DFT results

- gas-phase ion-pair formation e⁻ + nPrOH → C2H5⁻ + CH2OH⁺ + e⁻, parent molecule: 1-propanol: ωB97M-V//ωB97X-D3(BJ) (remark: not checked against measurements) thermodynamic threshold (T = 0 K) 11.33 eV
- polar dissociation of an isolated TaF5(CO) molecule to TaF4(CO)⁺ and F⁻ by electron impact: ωB97M-V//ωB97X-D3(BJ) (remark: not checked against measurements) thermodynamic threshold (T = 0 K) 9.91 eV
- gas-phase dissociative ionization e⁻ + CF3CH=CHF → CF3 + CHF=CH⁺ (rearranged) + 2 e⁻, parent molecule: (E)-1,3,3,3-tetrafluoropropene: ωB97M-V//ωB97X-D3(BJ) thermodynamic threshold (T = 0 K) 13.37 eV
- gas-phase dissociative electron attachment e⁻ + Mn(iPr-amd) → Mn + iPr-amd⁻, iPr-amd: N,N'-diisopropylacetamidinato: B2GP-PLYP-D3(BJ)//ωB97X-D3(BJ) (remark: not checked against measurements) thermodynamic threshold (T = 0 K) 0.85 eV